Formula	Space group	Method	Remark	Energy of mixing from TiCoPtAl and TiRuPtAl in the I-4m2 structure [meV/atom]
Ti2CoRuPt2Al2	C222, No. 21	rSCAN	doubtful: it includes the strain energy of another functional's geometry	-24.06